DFT results

Compound  Case  Theory  Remark  Result
bare (110) face of tungsten  reaction C4H9S* + NH3 → BuSH + NH2* at a full inhibitor layer of butanethiol (bound by BuSH → C4H9S* + ½ H2; 6.1 per nm²), 1.48 nm² cell, gas at 10 Pa  transition-state theory on optB88-vdW//r2SCAN+rVV10  r2SCAN+rVV10 missed its lab check on layers' densities and losses; includes a rearrangement of the surface; the loss may only thin the layer  log₁₀ of the net reaction rate per surface site (s⁻¹) at 150 °C, side reactions ignored -13.6; log₁₀ of the net reaction rate per surface site (s⁻¹) at 250 °C, side reactions ignored -10.6; log₁₀ of the net reaction rate per surface site (s⁻¹) at 350 °C, side reactions ignored -8.7; log₁₀ of the net reaction rate per surface site (s⁻¹) at 450 °C, side reactions ignored -7.3
Ge(100)-(2×1), with one H on each dimer atom  reaction Ge-H* + AsH3 → Ge-AsH2* + H2, 1.28 nm² cell, gas at 10 Pa  transition-state theory on HSE06-D3(BJ)//r2SCAN+rVV10  r2SCAN+rVV10 missed its lab check on sticking probabilities; a lower path may exist  log₁₀ of the net reaction rate per surface site (s⁻¹) at 150 °C, side reactions ignored -17.6; log₁₀ of the net reaction rate per surface site (s⁻¹) at 250 °C, side reactions ignored -13.9; log₁₀ of the net reaction rate per surface site (s⁻¹) at 350 °C, side reactions ignored -11.3; log₁₀ of the net reaction rate per surface site (s⁻¹) at 450 °C, side reactions ignored -9.4
hydroxylated monoclinic HfO2(-111), with 2.3 terminal OH and 2.3 bridging OH per nm²  reaction [C6H6N]* + HfCl4 → Cl* + [C6H6N]HfCl3 at a full inhibitor layer of aniline (bound by aniline + OH* → C6H6N* + H2O; 4.6 per nm²), 1.31 nm² cell, gas at 10 Pa  transition-state theory on ωB97M-V//r2SCAN+rVV10  not checked against measurements; a higher saddle may lie on the way; an unconfirmed saddle; with estimated vibrations  log₁₀ of the net reaction rate per surface site (s⁻¹) at 150 °C, side reactions ignored -27.5; log₁₀ of the net reaction rate per surface site (s⁻¹) at 250 °C, side reactions ignored -22.5; log₁₀ of the net reaction rate per surface site (s⁻¹) at 350 °C, side reactions ignored -19.1
hydrogen-terminated silicon (110) surface with one H atom on each topmost Si  reaction Si-H* + HfCl4 → Si-HfCl3* + HCl, 1.25 nm² cell, gas at 10 Pa  transition-state theory on r2SCAN+rVV10  this method missed its lab check on sticking probabilities; with estimated vibrations  log₁₀ of the net reaction rate per surface site (s⁻¹) at 150 °C, side reactions ignored -21.9; log₁₀ of the net reaction rate per surface site (s⁻¹) at 250 °C, side reactions ignored -17.8; log₁₀ of the net reaction rate per surface site (s⁻¹) at 350 °C, side reactions ignored -15.0; log₁₀ of the net reaction rate per surface site (s⁻¹) at 450 °C, side reactions ignored -12.9
bare TiN(100) surface  reaction [C6H5N]H* + Y(MeCp)3 → [C6H5N]Y(MeCp)2* + MeCpH (Y(MeCp)3 = tris(methylcyclopentadienyl)yttrium) at a full inhibitor layer of aniline (bound by aniline → C6H6N* + ½ H2; 4.5 per nm²), 1.78 nm² cell, gas at 10 Pa  transition-state theory on r2SCAN+rVV10  not checked against measurements; from a constrained structure, not a true saddle; the final products' energy is unknown; with estimated vibrations  log₁₀ of the net reaction rate per surface site (s⁻¹) at 150 °C, side reactions ignored -58.1; log₁₀ of the net reaction rate per surface site (s⁻¹) at 250 °C, side reactions ignored -47.2; log₁₀ of the net reaction rate per surface site (s⁻¹) at 350 °C, side reactions ignored -39.8
hydroxylated m-ZrO2(-111) with 4.5 × 10¹⁴ bridging OH/cm²  reaction Zr(NMe2)4 → Zr(NMe2)3* + NMe2* (Zr(NMe2)4 = tetrakis(dimethylamido)zirconium) at a full inhibitor layer of butanethiol (bound by BuSH + OH* → C4H9S* + H2O; 3.0 per nm²), less one molecule per cell,, 1.33 nm² cell, gas at 10 Pa  transition-state theory on r2SCAN+rVV10  not checked against measurements; a lower path may exist; from a constrained structure, not a true saddle; in the adsorbed product the ligand only bridges to the surface; the product can fall back, so it assumes a further step that takes 1 s; the rate leaves out the wait in a deeper state, so may be far too fast; the top may be a constrained point on the way into the layer; the top of the way in, as none of the reaction's own was located; with estimated vibrations  log₁₀ of the net reaction rate per surface site (s⁻¹) at 150 °C, side reactions ignored 0.5; log₁₀ of the net reaction rate per surface site (s⁻¹) at 250 °C, side reactions ignored -2.7; log₁₀ of the net reaction rate per surface site (s⁻¹) at 350 °C, side reactions ignored -5.7
amorphous SiO2 with 4.1 OH/nm²  reaction O-H* + Ru(EtCp)2 → O-Ru(EtCp)* + EtCpH (Ru(EtCp)2 = bis(ethylcyclopentadienyl)ruthenium) at a full inhibitor layer of tris(dimethylamino)(methyl)silane (bound by SiMe(NMe2)3 + H* → SiC5H15N2* + C2H7N; 1.4 per nm²), less one molecule per cell,, 1.45 nm² cell, gas at 10 Pa  transition-state theory on HSE06-D3(BJ)//r2SCAN+rVV10  not checked against measurements; one patch of a glass that a learned potential made; the slab has a lower form; with estimated vibrations  log₁₀ of the net reaction rate per surface site (s⁻¹) at 250 °C, side reactions ignored -11.9; log₁₀ of the net reaction rate per surface site (s⁻¹) at 350 °C, side reactions ignored -9.9
bare (110) face of molybdenum  reaction [C5H14NSi]* + Ta(NtBu)(NMe2)3 → NMe2* + [C5H14NSi]Ta(NtBu)(NMe2)2* (Ta(NtBu)(NMe2)3 = (tert-butylimido)tris(dimethylamido)tantalum) at a full inhibitor layer of (dimethylamino)trimethylsilane (bound by SiMe3(NMe2) → SiC5H14N* + ½ H2; 2.0 per nm²), 1.54 nm² cell, gas at 10 Pa  transition-state theory on optB88-vdW//r2SCAN+rVV10  not checked against measurements; an unconfirmed saddle; the product can fall back, so it assumes a further step that takes 1 s; with estimated vibrations  log₁₀ of the net reaction rate per surface site (s⁻¹) at 150 °C, side reactions ignored -22.0; log₁₀ of the net reaction rate per surface site (s⁻¹) at 250 °C, side reactions ignored -19.0; log₁₀ of the net reaction rate per surface site (s⁻¹) at 350 °C, side reactions ignored -18.1
clean c-TaN(100), distorted  reaction [C2H5O]* + HfCl4 → Cl* + [C2H5O]HfCl3 at a full inhibitor layer of ethanol (bound by EtOH → C2H5O* + ½ H2; 7.8 per nm²), less one molecule per cell,, 1.54 nm² cell, gas at 10 Pa  transition-state theory on rev-vdW-DF2//r2SCAN+rVV10  not checked against measurements; a higher saddle may lie on the way; an unconfirmed saddle; in the adsorbed product the ligand only bridges to the surface; its electronic state is in doubt; the ideal slab's distortion is peculiar to this cell; with estimated vibrations  log₁₀ of the net reaction rate per surface site (s⁻¹) at 150 °C, side reactions ignored -29.3; log₁₀ of the net reaction rate per surface site (s⁻¹) at 250 °C, side reactions ignored -23.9; log₁₀ of the net reaction rate per surface site (s⁻¹) at 350 °C, side reactions ignored -20.2
wz-CoO(0001) with 5.7 bridging OH nm⁻², as a model of the native oxide on cobalt  reaction [C6H6N]* + Ru(tmm)(CO)3 → [C6H6N]Ru(tmm)(CO)2* + CO (Ru(tmm)(CO)3 = tricarbonyl(trimethylenemethane)ruthenium) at a full inhibitor layer of aniline (bound by aniline + OH* → C6H6N* + H2O; 3.6 per nm²), less one molecule per cell,, 1.40 nm² cell, gas at 10 Pa  transition-state theory on optB88-vdW//r2SCAN+rVV10  not checked against measurements; a higher saddle may lie on the way; from a constrained structure, not a true saddle; other bonds change too; the constraint may raise the top; this method nearly closes the oxide's gap; with estimated vibrations  log₁₀ of the net reaction rate per surface site (s⁻¹) at 150 °C, side reactions ignored -36.0; log₁₀ of the net reaction rate per surface site (s⁻¹) at 250 °C, side reactions ignored -29.5; log₁₀ of the net reaction rate per surface site (s⁻¹) at 350 °C, side reactions ignored -25.0
amorphous WO3 with 4.1 OH per nm² (a model of tungsten's native oxide), carrying the product of O-H* + Ru(acac)3 → O-Ru(acac)2* + Hacac  reaction Ru(acac)2* + H2 → RuH(acac)* + Hacac, 1.46 nm² cell, gas at 10 Pa  transition-state theory on r2SCAN+rVV10  not checked against measurements; an approximate top, which may be no true saddle; an unconfirmed saddle; one patch of a glass that a learned potential made; the precursor's own reaction is doubtful; with estimated vibrations  log₁₀ of the net reaction rate per surface site (s⁻¹) at 150 °C, side reactions ignored -13.6; log₁₀ of the net reaction rate per surface site (s⁻¹) at 250 °C, side reactions ignored -10.4; log₁₀ of the net reaction rate per surface site (s⁻¹) at 350 °C, side reactions ignored -8.2; log₁₀ of the net reaction rate per surface site (s⁻¹) at 450 °C, side reactions ignored -6.6
Si0.5Ge0.5(100)(2×1) at 1 ML H coverage (one H on each dimer atom)  reaction Si-H* + PH2(tBu) → Si-PH(tBu)* + H2 (PH2(tBu) = (tert-butyl)phosphine), 1.22 nm² cell, gas at 10 Pa  transition-state theory on ωB97M-V//r2SCAN+rVV10  r2SCAN+rVV10 missed its lab check on sticking probabilities; one random arrangement of the alloy; with estimated vibrations  log₁₀ of the net reaction rate per surface site (s⁻¹) at 150 °C, side reactions ignored -21.6; log₁₀ of the net reaction rate per surface site (s⁻¹) at 250 °C, side reactions ignored -17.5; log₁₀ of the net reaction rate per surface site (s⁻¹) at 350 °C, side reactions ignored -14.7; log₁₀ of the net reaction rate per surface site (s⁻¹) at 450 °C, side reactions ignored -12.6
bare (100) face of copper  reaction Ru(EtCp)2 → C14H17Ru* + H* (by C-H scission; Ru(EtCp)2 = bis(ethylcyclopentadienyl)ruthenium) at a full inhibitor layer of (dimethylamino)trimethylsilane (bound by SiMe3(NMe2) → SiC5H14N* + ½ H2; 2.0 per nm²), 1.01 nm² cell, gas at 10 Pa  transition-state theory on rev-vdW-DF2//r2SCAN+rVV10  not checked against measurements; assumes that the H is carried off; crowded by its periodic images; with estimated vibrations  log₁₀ of the net reaction rate per surface site (s⁻¹) at 150 °C, side reactions ignored -16.5; log₁₀ of the net reaction rate per surface site (s⁻¹) at 250 °C, side reactions ignored -13.5; log₁₀ of the net reaction rate per surface site (s⁻¹) at 350 °C, side reactions ignored -11.4
4H-SiC(0001), with one OH on each top Si atom  reaction O-H* + Hf(NEtMe)4 → O-Hf(NEtMe)3* + HNEtMe (Hf(NEtMe)4 = tetrakis(ethylmethylamido)hafnium), 1.80 nm² cell, gas at 10 Pa  transition-state theory on optB88-vdW//r2SCAN+rVV10  r2SCAN+rVV10 missed its lab check on sticking probabilities; on the hexagonally stacked one of this polytype's two terraces  log₁₀ of the net reaction rate per surface site (s⁻¹) at 150 °C, side reactions ignored 4.1; log₁₀ of the net reaction rate per surface site (s⁻¹) at 250 °C, side reactions ignored 4.0; log₁₀ of the net reaction rate per surface site (s⁻¹) at 350 °C, side reactions ignored 3.5; log₁₀ of the net reaction rate per surface site (s⁻¹) at 450 °C, side reactions ignored 2.7
amorphous Al2O3 with 7.2 F per nm²  reaction F* + Hf(NEtMe)4 → NEtMe* + HfF(NEtMe)3 (Hf(NEtMe)4 = tetrakis(ethylmethylamido)hafnium), 2.22 nm² cell, gas at 10 Pa  transition-state theory on rev-vdW-DF2//r2SCAN+rVV10  this method missed its lab check on sticking probabilities; a lower path may exist; includes a rearrangement of the surface; one patch of a glass that a learned potential made; the saddle may be that of another motion; the slab has a lower form; with estimated vibrations  log₁₀ of the net reaction rate per surface site (s⁻¹) at 150 °C, side reactions ignored -17.3; log₁₀ of the net reaction rate per surface site (s⁻¹) at 250 °C, side reactions ignored -11.6; log₁₀ of the net reaction rate per surface site (s⁻¹) at 350 °C, side reactions ignored -8.5; log₁₀ of the net reaction rate per surface site (s⁻¹) at 450 °C, side reactions ignored -8.3
amorphous Si3N4 with 4.3 F and 4.3 NH per nm²  reaction N-H* + RuCp2 → N-Ru(C5H5)* + CpH (RuCp2 = bis(cyclopentadienyl)ruthenium), 1.16 nm² cell, gas at 10 Pa  transition-state theory on ωB97M-V//r2SCAN+rVV10  r2SCAN+rVV10 missed its lab check on sticking probabilities; a higher saddle may lie on the way; its edge-sharing tetrahedra may be unusually reactive; one patch of a glass that a learned potential made; the product can fall back, so it assumes a further step that takes 1 s; the slab has a lower form  log₁₀ of the net reaction rate per surface site (s⁻¹) at 150 °C, side reactions ignored -25.3; log₁₀ of the net reaction rate per surface site (s⁻¹) at 250 °C, side reactions ignored -19.8; log₁₀ of the net reaction rate per surface site (s⁻¹) at 350 °C, side reactions ignored -16.4; log₁₀ of the net reaction rate per surface site (s⁻¹) at 450 °C, side reactions ignored -14.1
pristine C54-TiSi2(001)  reaction Ru(C6H6)(chd) → C12H13Ru* + H* (by C-H scission; Ru(C6H6)(chd) = (benzene)(1,3-cyclohexadiene)ruthenium), 1.57 nm² cell, gas at 10 Pa  transition-state theory on r2SCAN+rVV10  this method missed its lab check on sticking probabilities; a higher saddle may lie on the way; assumes that the H is carried off; the adsorbed molecule has a nearly broken bond; the slab has a lower form  log₁₀ of the net reaction rate per surface site (s⁻¹) at 150 °C, side reactions ignored 4.2; log₁₀ of the net reaction rate per surface site (s⁻¹) at 250 °C, side reactions ignored 4.2; log₁₀ of the net reaction rate per surface site (s⁻¹) at 350 °C, side reactions ignored 4.1; log₁₀ of the net reaction rate per surface site (s⁻¹) at 450 °C, side reactions ignored 4.1
bare Ru(0001)  reaction Ru(tmm)(CO)3 → C7H5O3Ru* + H* (by C-H scission; Ru(tmm)(CO)3 = tricarbonyl(trimethylenemethane)ruthenium) at a full inhibitor layer of pinacolborane (bound by HBpin → BC6H12O2* + ½ H2; 2.5 per nm²), 1.57 nm² cell, gas at 10 Pa  transition-state theory on optB88-vdW//r2SCAN+rVV10  not checked against measurements; assumes that the H is carried off; from a constrained structure, not a true saddle; the inhibitors move aside, over an unknown barrier; the top may be a constrained point on the way into the layer; with estimated vibrations  log₁₀ of the net reaction rate per surface site (s⁻¹) at 150 °C, side reactions ignored -19.7; log₁₀ of the net reaction rate per surface site (s⁻¹) at 250 °C, side reactions ignored -16.2; log₁₀ of the net reaction rate per surface site (s⁻¹) at 350 °C, side reactions ignored -13.9
bare (0001) face of cobalt  reaction [C4H10O3P]* + Ru(tmm)(CO)3 → [C4H10O3P]Ru(tmm)(CO)2* + CO (Ru(tmm)(CO)3 = tricarbonyl(trimethylenemethane)ruthenium) at a full inhibitor layer of butylphosphonic acid (bound by BuPO3H2 → PC4H10O3* + ½ H2; 5.4 per nm²), 1.47 nm² cell, gas at 10 Pa  transition-state theory on r2SCAN+rVV10  not checked against measurements; a structure isn't fully relaxed; from a constrained structure, not a true saddle; the final products' energy is unknown; with estimated vibrations  log₁₀ of the net reaction rate per surface site (s⁻¹) at 150 °C, side reactions ignored -74.7; log₁₀ of the net reaction rate per surface site (s⁻¹) at 250 °C, side reactions ignored -60.6; log₁₀ of the net reaction rate per surface site (s⁻¹) at 350 °C, side reactions ignored -51.1
model Ru native oxide: disordered RuO2 overlayer on Ru(0001), 3.8 OH per nm²  reaction Ru(EtCp)2 → C14H17Ru* + H* (by C-H scission; Ru(EtCp)2 = bis(ethylcyclopentadienyl)ruthenium) at a full inhibitor layer of butanethiol (bound by BuSH + OH* → C4H9S* + H2O; 3.8 per nm²), less one molecule per cell,, 1.57 nm² cell, gas at 10 Pa  transition-state theory on optB88-vdW//r2SCAN+rVV10  not checked against measurements; an unconfirmed saddle; its electronic state is in doubt; one patch of a glass that a learned potential made; the product can fall back, so it assumes a further step that takes 1 s; the reference layer relaxed to a lower form; with estimated vibrations  log₁₀ of the net reaction rate per surface site (s⁻¹) at 150 °C, side reactions ignored -26.2; log₁₀ of the net reaction rate per surface site (s⁻¹) at 250 °C, side reactions ignored -24.0; log₁₀ of the net reaction rate per surface site (s⁻¹) at 350 °C, side reactions ignored -22.5
hydroxylated (0001) surface of hexagonal La2O3 with 10.0 OH groups per nm²  reaction O-H* + Hf(NMe2)4 → O-Hf(NMe2)3* + HNMe2 (Hf(NMe2)4 = tetrakis(dimethylamido)hafnium), 1.20 nm² cell, gas at 10 Pa  transition-state theory on rev-vdW-DF2//r2SCAN+rVV10  this method missed its lab check on sticking probabilities; a lower path may exist; includes a rearrangement of the surface; other bonds change too; the slab has a lower form; the surface has many forms, and lower ones may exist  log₁₀ of the net reaction rate per surface site (s⁻¹) at 150 °C, side reactions ignored 4.1; log₁₀ of the net reaction rate per surface site (s⁻¹) at 250 °C, side reactions ignored 4.0; log₁₀ of the net reaction rate per surface site (s⁻¹) at 350 °C, side reactions ignored 2.7; log₁₀ of the net reaction rate per surface site (s⁻¹) at 450 °C, side reactions ignored 1.2
amorphous MoO3 with 4.1 OH/nm² (model of the native oxide on Mo)  reaction [C4H9S]* + Ru(tmm)(CO)3 → [C4H9S]Ru(tmm)(CO)2* + CO (Ru(tmm)(CO)3 = tricarbonyl(trimethylenemethane)ruthenium) at a full inhibitor layer of butanethiol (bound by BuSH + OH* → C4H9S* + H2O; 4.1 per nm²), 1.46 nm² cell, gas at 10 Pa  transition-state theory on HSE06-D3(BJ)//r2SCAN+rVV10  not checked against measurements; from a constrained structure, not a true saddle; its electronic state is in doubt; one patch of a glass that a learned potential made; with estimated vibrations  log₁₀ of the net reaction rate per surface site (s⁻¹) at 150 °C, side reactions ignored -23.7; log₁₀ of the net reaction rate per surface site (s⁻¹) at 250 °C, side reactions ignored -19.1; log₁₀ of the net reaction rate per surface site (s⁻¹) at 350 °C, side reactions ignored -16.0
bare Pt(111)  reaction Ru(cymene)(chd) → C16H21Ru* + H* (by C-H scission; Ru(cymene)(chd) = (1,3-cyclohexadiene)(p-cymene)ruthenium), 1.07 nm² cell, gas at 10 Pa  transition-state theory on rev-vdW-DF2//r2SCAN+rVV10  this method missed its lab check on sticking probabilities; a higher saddle may lie on the way; assumes that the H is carried off; crowded by its periodic images; its electronic state is in doubt; the adsorbed molecule has a nearly broken bond  log₁₀ of the net reaction rate per surface site (s⁻¹) at 150 °C, side reactions ignored 2.6; log₁₀ of the net reaction rate per surface site (s⁻¹) at 250 °C, side reactions ignored 4.0; log₁₀ of the net reaction rate per surface site (s⁻¹) at 350 °C, side reactions ignored 4.1; log₁₀ of the net reaction rate per surface site (s⁻¹) at 450 °C, side reactions ignored 4.0
amorphous Ta2O5 with 4.7 OH per nm², carrying the product of O-H* + Mo(NtBu)2(NMe2)2 → O-Mo(NtBu)2(NMe2)* + HNMe2  reaction Mo(NtBu)2(NMe2)* + H2 → MoH(NtBu)(NHtBu)(NMe2)*, 1.27 nm² cell, gas at 10 Pa  transition-state theory on rev-vdW-DF2//r2SCAN+rVV10  not checked against measurements; one patch of a glass that a learned potential made; the product can fall back, so it assumes a further step that takes 1 s; the reference surface relaxed to a lower form; the slab has a lower form; with estimated vibrations  log₁₀ of the net reaction rate per surface site (s⁻¹) at 150 °C, side reactions ignored -14.9; log₁₀ of the net reaction rate per surface site (s⁻¹) at 250 °C, side reactions ignored -12.4; log₁₀ of the net reaction rate per surface site (s⁻¹) at 350 °C, side reactions ignored -12.2; log₁₀ of the net reaction rate per surface site (s⁻¹) at 450 °C, side reactions ignored -12.2
AlN(0001), with NH2 on three in four of the top Al atoms and NH3 on the rest, carrying the product of Ru(PhEt)(Et-chd) → Ru(PhEt)* + Et-chd  reaction Ru(PhEt)* + H2 → Ru(H2)* + PhEt (with the co-reactant's H-H bond parted), 1.00 nm² cell, gas at 10 Pa  transition-state theory on HSE06-D3(BJ)//r2SCAN+rVV10  not checked against measurements; a higher saddle may lie on the way; a lower path may exist; includes a rearrangement of the surface; the polar slab has an unscreened field; the precursor's own reaction is doubtful  log₁₀ of the net reaction rate per surface site (s⁻¹) at 150 °C, side reactions ignored -6.2; log₁₀ of the net reaction rate per surface site (s⁻¹) at 250 °C, side reactions ignored -4.2; log₁₀ of the net reaction rate per surface site (s⁻¹) at 350 °C, side reactions ignored -2.8; log₁₀ of the net reaction rate per surface site (s⁻¹) at 450 °C, side reactions ignored -1.8